Calculated properties

Crystal, Space group, Case, Functional, Remark, Result
AlB2-type YB₂, "P6/mmm, No. 191", "B-site Se (SeB), 1/36 substitution", hybrid DFT (HSE06), -, density of states within about 0.4 eV of the Fermi energy 0.243 states/eV per atom
Au₂YMg, "P4/mmm, No. 123", -, DFT (r2SCAN), -, density of states within about 0.4 eV of the Fermi energy 0.465 states/eV per atom
RhFe₂Zr₃, "P4/mmm, No. 123", -, hybrid DFT (HSE06), -, density of states within about 0.4 eV of the Fermi energy 0.505 states/eV per atom; spin polarization near the Fermi level -4.23 %; largest on-site spin moment 2.568 Bohr magnetons
Ni₂RhTa, "P4/mmm, No. 123", -, hybrid DFT (HSE06), -, density of states within about 0.4 eV of the Fermi energy 0.304 states/eV per atom
BiIn₃Mg₁₂, "P4/mmm, No. 123", "Mg-site Pb (PbMg) (site 1 of 5), 1/24 substitution", BEEF-vdW, -, density of states within about 0.4 eV of the Fermi energy 0.391 states/eV per atom
L12 Ni₃Ge, "Pm-3m, No. 221", -, v2-sregTM, -, density of states within about 0.4 eV of the Fermi energy 0.671 states/eV per atom
RhV₁₅, "Pm-3m, No. 221", "neutral vanadium vacancy (Vac(V)) (site 1 of 4), calculated in a cell of 32 atoms", hybrid DFT (HSE06), -, density of states within about 0.4 eV of the Fermi energy 0.898 states/eV per atom
Sn₃Mg₄Sr₂Ge, "C222, No. 21", -, DFT (r2SCAN), -, density of states within about 0.4 eV of the Fermi energy 0.231 states/eV per atom
Ru₂BaO₆, "P-31m, No. 162", "O-site Cl (ClO), 16.7% Cl doping", DFT (PBEsol), "doubtful: the average over energy may be far from the value at the Fermi level itself, and can even change the other way", density of states within about 0.4 eV of the Fermi energy 0.591 states/eV per atom
ZnPdSrGe₂, "I-4m2, No. 119", "Pd-site In (InPd), 1/5 substitution", DFT (r2SCAN), -, density of states within about 0.4 eV of the Fermi energy 0.277 states/eV per atom
HfSe, "P6₃/mmc, No. 194", "neutral Hf vacancy (VHf), calculated in a cell of 36 atoms", DFT (r2SCAN), -, density of states within about 0.4 eV of the Fermi energy 0.335 states/eV per atom
Al, I4/mmm, "Pb substituting for Al, 1 in 36", SCAN, -, density of states within about 0.4 eV of the Fermi energy 0.403 states/eV per atom
Nb2Co3Ag, Ama2, -, DFT (r2SCAN), -, density of states within about 0.4 eV of the Fermi energy 1.156 states/eV per atom
AlGaAs₂, "Cm, No. 8", -, DFT (PBEsol), -, density of states within about 0.4 eV of the Fermi energy 0.384 states/eV per atom
CuPd₂As, "Fm-3m, No. 225", -, WC, -, density of states within about 0.4 eV of the Fermi energy 0.431 states/eV per atom
β′-Mg₉Si₅, -, "Si-site Zn (ZnSi) (site 2 of 3), 1/10 substitution", DFT (LDA), -, density of states within about 0.4 eV of the Fermi energy 0.233 states/eV per atom